DFT results

r2SCAN predicts that YMg11Cu (C2/m) has a density of states at the Fermi level of 0.36 per eV per atom. r2SCAN gives Ag1 Au3 La2 Si4 (P-4m2, tetragonal) an ε″ (interband, 0.5 eV) of 37, an ε″ (interband, 0.75 eV) of 33, an ε″ (interband, 1 eV) of 32, an ε″ (interband, 1.25 eV) of 21, an ε″ (interband, 1.5 eV) of 17 and an ε″ (interband, 2 eV) of 19. r2SCAN gives Al1 F6 Pd1 Rb1 (Pnma, orthorhombic) a Bader partial charge averaged over Rb sites of 0.94 e, a Bader partial charge averaged over Pd sites of 1.34 e, a Bader partial charge averaged over Al sites of 2.64 e and a Bader partial charge averaged over F sites of -0.82 e. r²SCAN+U predicts that F6 Fe1 Hf1 (Immm, orthorhombic) has a formation enthalpy of -3.49 eV/atom.